First-principles data

AuVSe₂ in P6₃/mmc, #194 / r²SCAN / mean atomic volume 20.9 Å^3/atom